Simulation summary

PBEsol on HSE06 geometries gives a Ni(Sn) center in rutile tin(IV) oxide (charge -2, spin 1, about D2h symmetry, nucleus: Ni with 6 O at 2.08 to 2.09 Å, part of the defect and with the most spin) (remark: transition-metal guests' couplings missed their lab check; not a gapped ground state in this method; the orbital term is left out, and may be large) an axial nickel-61 hyperfine coupling constant b (convention A∥ = a + 2b) of 2.76 MHz.
DFT-HSE06 predicts that a Ni(Y) center in cubic yttrium sesquioxide (space group Ia-3, cubic) (charge 0, spin 1/2, on the Y site with 6 O at a mean 2.28 Å, about Ci symmetry, nucleus: Ni with 4 O at 2.00 Å, part of the defect and with the most spin) (remark: transition-metal guests' couplings missed their lab check; the orbital term is left out, and may be large) has an axial nickel-61 hyperfine coupling constant b (convention A∥ = a + 2b) of -58.1 MHz.